V2CTe (#194) / DFT (LDA) / mean density of states in a window of roughly ±0.2 eV centred on EF 0.933 states/eV per atom